{"formula": "monoclinic ZrO2", "sg": "P21/c", "case": "W on Zr's site, charge -1, spin 3/2, about C1 symmetry, nucleus: O with 2 Zr at 2.03 to 2.08 Å and 1 W at 2.06 Å, 2.06 Å from the atom with the most spin", "xc": "DD-PBE0 on HSE06 geometries", "isotropic part of the ¹⁷O hyperfine tensor [MHz]": -0.33, "anisotropic part b of the ¹⁷O hyperfine interaction (A∥ = a_iso + 2b) [MHz]": 1.79, "¹⁷O NQCC [MHz]": -1.42, "site spin magnetisation (Voronoi-cell integration) [electrons]": 0.088}
{"formula": "α-Al2O3", "case": "Bi replacing Al, charge -1, spin 1/2, about C3 symmetry, nucleus: O with 4 Al at 1.88 to 2.00 Å, 2.95 Å from the atom with the most spin, mean of 3 alike", "xc": "PBEsol on HSE06 geometries", "isotropic part of the ¹⁷O hyperfine tensor [MHz]": -60.5, "anisotropic part b of the ¹⁷O hyperfine interaction (A∥ = a_iso + 2b) [MHz]": -5.11, "¹⁷O NQCC [MHz]": 2.14, "site spin magnetisation (Voronoi-cell integration) [electrons]": 0.060}
{"formula": "monoclinic HfO2", "sg": "P21/c", "case": "Si on Hf's site next to Zr on Hf's site, charge -1, spin 1/2, about C1 symmetry, nucleus: O with 1 Si at 1.67 Å and 2 Hf at 2.10 to 2.18 Å, 1.67 Å from the atom with the most spin", "xc": "PBEsol on HSE06 geometries", "isotropic part of the ¹⁷O hyperfine tensor [MHz]": -46.4, "anisotropic part b of the ¹⁷O hyperfine interaction (A∥ = a_iso + 2b) [MHz]": -8.67, "¹⁷O NQCC [MHz]": -2.69, "site spin magnetisation (Voronoi-cell integration) [electrons]": 0.054}